Calculated properties

| formula | space group | method | result |
|---|---|---|---|
| NaLi3B4C4 | P-6m2 | GAM | C33 200.7 GPa; C44 32.69 GPa; highest Γ-point phonon frequency of the simulation cell 1165 1/cm; mixing energy relative to NaBC and LiBC in the P-6m2 structure 30.87 meV atom⁻¹; ν_VRH 0.198 |
| Cr4AuGaC2 | P-6m2 | r²SCAN | C33 340.9 GPa; C44 73.73 GPa; ν_VRH 0.306; longitudinal sound velocity v_l (polycrystalline) 6.019 km s⁻¹; transverse wave speed c_T in a polycrystalline solid 3.179 km s⁻¹; Debye temperature (elastic) 471.3 K |
| BaNiSnGe2 | I4mm | GGA-PBEsol | C33 119.7 GPa; C44 45.82 GPa; ν_VRH 0.268; longitudinal sound velocity v_l (polycrystalline) 4.257 km s⁻¹; transverse wave speed c_T in a polycrystalline solid 2.397 km s⁻¹; Debye temperature (elastic) 286.0 K |
| Pt3AuSb8 | R-3 | GGA-PBEsol | C33 167.9 GPa; C44 62.93 GPa; ν_VRH 0.297; longitudinal sound velocity v_l (polycrystalline) 4.118 km s⁻¹; transverse wave speed c_T in a polycrystalline solid 2.213 km s⁻¹; Debye temperature (elastic) 258.6 K |
| Zr3RuLi2 | P4/mmm | GGA-PBEsol | C33 87.60 GPa; C44 43.25 GPa; ν_VRH 0.325; longitudinal sound velocity v_l (polycrystalline) 4.565 km s⁻¹; transverse wave speed c_T in a polycrystalline solid 2.324 km s⁻¹; Debye temperature (elastic) 297.7 K |
| Ti4SiBi2 | I4/mcm | GGA-PBEsol | C33 203.9 GPa; C44 60.14 GPa; ν_VRH 0.249; longitudinal sound velocity v_l (polycrystalline) 4.603 km s⁻¹; transverse wave speed c_T in a polycrystalline solid 2.662 km s⁻¹; Debye temperature (elastic) 330.7 K |
| Hf4FeSi | P4/mcc | GGA-PBEsol | C33 160.2 GPa; C44 38.69 GPa; ν_VRH 0.360; longitudinal sound velocity v_l (polycrystalline) 3.904 km s⁻¹; transverse wave speed c_T in a polycrystalline solid 1.824 km s⁻¹; Debye temperature (elastic) 233.4 K |
| ZrCu2Si2 | I4/mmm | GGA-PBEsol | C33 259.7 GPa; C44 79.25 GPa; ν_VRH 0.293; longitudinal sound velocity v_l (polycrystalline) 6.321 km s⁻¹; transverse wave speed c_T in a polycrystalline solid 3.418 km s⁻¹; Debye temperature (elastic) 470.7 K |
| CaCoNi2Ga4 | R-3m | GGA-PBEsol | C33 111.7 GPa; C44 41.37 GPa; ν_VRH 0.301; longitudinal sound velocity v_l (polycrystalline) 4.668 km s⁻¹; transverse wave speed c_T in a polycrystalline solid 2.490 km s⁻¹; Debye temperature (elastic) 333.3 K |
| Sr4CaAl9 | R-3m | GGA-PBEsol | C33 97.33 GPa; C44 27.97 GPa; ν_VRH 0.212 |
| RuSn5Pb3 | P-62m | GGA-PBEsol | C33 74.95 GPa; C44 22.04 GPa; highest Γ-point phonon frequency of the simulation cell 179.1 1/cm; ν_VRH 0.401; longitudinal sound velocity v_l (polycrystalline) 2.783 km s⁻¹; transverse wave speed c_T in a polycrystalline solid 1.133 km s⁻¹ |
| Ba2PbBr3I3 | P-62m | GGA-PBEsol | C33 42.41 GPa; C44 19.49 GPa; highest Γ-point phonon frequency of the simulation cell 127.5 1/cm; ν_VRH 0.296; longitudinal sound velocity v_l (polycrystalline) 2.971 km s⁻¹; transverse wave speed c_T in a polycrystalline solid 1.599 km s⁻¹ |
| V2MoO6 | P42/mnm | GGA-PBEsol | C33 438.3 GPa; C44 136.2 GPa; ν_VRH 0.293 |
| Mg4Pt5Cu | P4/mmm | GGA-PBEsol | C33 167.5 GPa; C44 92.57 GPa; ν_VRH 0.323; longitudinal sound velocity v_l (polycrystalline) 4.258 km s⁻¹; transverse wave speed c_T in a polycrystalline solid 2.176 km s⁻¹; Debye temperature (elastic) 295.0 K |
| SrTaNO2 | I4cm | r²SCAN | C33 175.1 GPa; C44 111.2 GPa; ν_VRH 0.214; longitudinal sound velocity v_l (polycrystalline) 5.962 km s⁻¹; transverse wave speed c_T in a polycrystalline solid 3.597 km s⁻¹; Debye temperature (elastic) 500.5 K |
| Ir5InAl4 | P4/mmm | GGA-PBEsol | C33 333.2 GPa; C44 105.5 GPa; ν_VRH 0.297; longitudinal sound velocity v_l (polycrystalline) 5.176 km s⁻¹; transverse wave speed c_T in a polycrystalline solid 2.780 km s⁻¹; Debye temperature (elastic) 383.2 K |
| Cd3Hg3SeTe5 | P3m1 | GGA-PBEsol | C33 72.57 GPa; C44 11.17 GPa; ν_VRH 0.359 |
| YPt2Ge | P6_3/mmc | GGA-PBEsol | C33 220.8 GPa; C44 62.00 GPa; ν_VRH 0.334; longitudinal sound velocity v_l (polycrystalline) 4.253 km s⁻¹; transverse wave speed c_T in a polycrystalline solid 2.123 km s⁻¹; Debye temperature (elastic) 269.4 K |
| Y2Cu6Al | P-3m1 | GGA-PBEsol | C33 152.9 GPa; C44 38.00 GPa; ν_VRH 0.361; longitudinal sound velocity v_l (polycrystalline) 4.682 km s⁻¹; transverse wave speed c_T in a polycrystalline solid 2.183 km s⁻¹; Debye temperature (elastic) 293.2 K |
| Mo2V3Co | R-3m | GGA-PBEsol | C33 408.8 GPa; C44 62.16 GPa; highest Γ-point phonon frequency of the simulation cell 410.6 1/cm; ν_VRH 0.354; longitudinal sound velocity v_l (polycrystalline) 6.396 km s⁻¹; transverse wave speed c_T in a polycrystalline solid 3.037 km s⁻¹ |
| Hf2MnB2 | P4/mbm | GGA-PBEsol | C33 412.1 GPa; C44 197.0 GPa; ν_VRH 0.204; longitudinal sound velocity v_l (polycrystalline) 6.075 km s⁻¹; transverse wave speed c_T in a polycrystalline solid 3.704 km s⁻¹; Debye temperature (elastic) 531.3 K |
| Hf2Zr7 | P-62m | GGA-PBEsol | C33 198.7 GPa; C44 32.47 GPa; ν_VRH 0.325; longitudinal sound velocity v_l (polycrystalline) 4.335 km s⁻¹; transverse wave speed c_T in a polycrystalline solid 2.207 km s⁻¹; Debye temperature (elastic) 262.1 K |
| IrPtTe6 | R-3 | GGA-PBEsol | C33 110.8 GPa; C44 35.83 GPa; ν_VRH 0.300; longitudinal sound velocity v_l (polycrystalline) 3.725 km s⁻¹; transverse wave speed c_T in a polycrystalline solid 1.991 km s⁻¹; Debye temperature (elastic) 227.4 K |
| ScZr2Ni2 | P4/mbm | GGA-PBEsol | C33 181.3 GPa; C44 42.32 GPa; ν_VRH 0.371; longitudinal sound velocity v_l (polycrystalline) 5.086 km s⁻¹; transverse wave speed c_T in a polycrystalline solid 2.304 km s⁻¹; Debye temperature (elastic) 299.7 K |